Simulation summary

r2SCAN+rVV10 with HSE06 band edges predicts that P-3m1 PtTe2(0001) on Pbam Pb3O4(110) (remark: this method failed a lab check: a barrier's change between two metals on one substrate) has an electron injection barrier of 0.434 eV and a hole injection barrier of 1.31 eV.
HSE06+SOC gives the junction between InGaSb (18.75% In) and In0.0625Al0.75Ga0.1875Sb (substrate: In0.125Al0.875Sb(001)) a conduction band offset of In0.0625Al0.75Ga0.1875Sb with respect to In0.1875Ga0.8125Sb of 0.689 eV, a valence band offset of In0.1875Ga0.8125Sb with respect to In0.0625Al0.75Ga0.1875Sb of 0.352 eV, a calculated energy gap of In0.1875Ga0.8125Sb of 0.327 eV and a calculated energy gap of In0.0625Al0.75Ga0.1875Sb of 1.37 eV.
r2SCAN+rVV10 gives a film of W(110) on baddeleyite-structured HfO2(111) (remark: this method failed a lab check: a work of adhesion's change between two substrates) a W_sep of 1.75 J/m2, a work of adhesion (lesser of the work of separation and twice the metal surface energy) of 1.75 J/m2 and a wetting angle of 124 °.
r2SCAN+rVV10 with HSE06 band edges predicts that F-43m CdS(110) on I4/mmm KrF2(112) has a valence band offset of CdS with respect to KrF2 of 2.65 eV and a conduction band offset of CdS with respect to KrF2 of 0.119 eV.
r2SCAN+rVV10 with HSE06 band edges gives a film of cubic In2O3(100) on orthorhombic Ba2ZnSb2(010) a valence band offset of In2O3 with respect to Ba2ZnSb2 of -3.25 eV and a conduction band offset of In2O3 with respect to Ba2ZnSb2 of -1.26 eV.
r2SCAN+rVV10 predicts that Fm-3m Pt(110) on Cmcm ZrTe5(010) has a W_sep of 1.72 J/m2, a minimum interfacial distance of 2.55 angstrom and a contact potential of 0.921 eV.
r2SCAN+rVV10 predicts that a fcc Cu(110)/β-KBiS2(10-14) junction (remark: this method failed a lab check: work of separation) has a W_sep of 1.17 J/m2.
r2SCAN+rVV10 with HSE06 band edges gives a vertical phosphorene/GaGeTe heterostructure of monolayers (remark: this method failed a lab check: barrier for holes) a valence band offset of GaGeTe with respect to phosphorene of -0.00469 eV.
r2SCAN+rVV10 predicts that the Cu(111)/ML antimonene junction has a Wad (unrelaxed) of 1.23 J/m2, a monolayer–substrate separation of 2.40 angstrom, a WF of the contact of 5.03 eV and a vacuum-level shift ΔE_vac upon sheet adsorption of -0.837 eV.
r2SCAN+rVV10 predicts that a vertical Cu2WS4/HfSSe heterostructure of monolayers has an Eb of 12.6 meV/Å^2, an interlayer distance d of 3.33 angstrom and an interface dipole of -0.0243 eV.
DFT-r2SCAN predicts that Hf2TiN3 [P-3m1] has a bulk modulus K of 275 GPa.
r2SCAN+rVV10 with HSE06 band edges gives Fm-3m MgO(100) on R3c Ag3AsS3(11-20) a valence band offset of MgO with respect to Ag3AsS3 of -2.06 eV and a conduction band offset of MgO with respect to Ag3AsS3 of 2.86 eV.
r2SCAN+rVV10 with HSE06 band edges gives the cubic HoTl(110)/brownmillerite-type Ca2Al2O5(010) interface (remark: this method failed a lab check: a barrier's change between two metals on one substrate; 4f levels left out) an electron injection barrier of 1.60 eV and a hole injection barrier of 3.69 eV.
r2SCAN+rVV10 predicts that a hexagonal NiAs(10-10)/orthorhombic Ba2ZnAs2(010) junction (remark: this method failed a lab check: work of separation) has a W_sep of 0.817 J/m2.
r2SCAN+rVV10 gives a rhombohedral HgIn(01-12)/rhombohedral MgCO3(10-14) junction (remark: this method failed a lab check: work of separation) a W_sep of 0.404 J/m2.
r2SCAN+rVV10 gives a tetragonal ZrO2(001)/cubic NaCl(100) junction a W_sep of 0.247 J/m2, a minimum interfacial distance of 2.64 angstrom and an interface dipole of 0.396 eV.
r2SCAN+rVV10 predicts that a hexagonal Cr2AlC(0001)/hexagonal CdS(0001)A junction has a minimum interfacial distance of 2.25 angstrom and an interface dipole of 0.459 eV.
r2SCAN+rVV10 with HSE06 band edges predicts that a film of TiO2(100) (P42/mnm) on orthorhombic SrSi6N8(100) has a valence band offset of TiO2 with respect to SrSi6N8 of -1.67 eV and a conduction band offset of TiO2 with respect to SrSi6N8 of -2.74 eV.
r2SCAN+rVV10 predicts that a hexagonal WS2(0001)/wurtz-stannite Cu2CdSiSe4(110) junction has a W_sep of 0.238 J/m2, a minimum interfacial distance of 3.20 angstrom and an interface dipole of -0.0461 eV.
r2SCAN+rVV10 with HSE06 band edges predicts that HfSe2 on Mo0.75W0.25Se2 (remark: this method failed a lab check: barrier for holes) has a valence band offset of Mo0.75W0.25Se2 with respect to HfSe2 of 0.318 eV.
r2SCAN+rVV10 predicts that Fm-3m PbS(110) on Fm-3m Cs2PbCl6(110) has a W_sep of 0.602 J/m2, a minimum interfacial distance of 2.81 angstrom and an interface dipole of -1.34 eV.
DFT-r2SCAN gives tetragonal tungsten disilicide [I4/mmm, tetragonal] a r²SCAN adhesion energy per unit area on aluminum (111) of 2.52 J/m2.
HSE06 with r2SCAN's spin-orbit shift predicts that a vertical PtSSe/MoSTe heterostructure of monolayers has a calculated energy gap of MoSTe of 1.49 eV and a calculated energy gap of PtSSe of 2.11 eV.
HSE06+SOC predicts that the junction between In0.25Al0.75P0.9375Sb0.0625 and Al0.625Ga0.375As0.75P0.25 (substrate: GaAs(001)) has a conduction band offset of Al0.625Ga0.375As0.75P0.25 with respect to In0.25Al0.75P0.9375Sb0.0625 of 0.237 eV, a valence band offset of In0.25Al0.75P0.9375Sb0.0625 with respect to Al0.625Ga0.375As0.75P0.25 of -0.179 eV, a calculated energy gap of In0.25Al0.75P0.9375Sb0.0625 of 1.86 eV and a calculated energy gap of Al0.625Ga0.375As0.75P0.25 of 1.91 eV.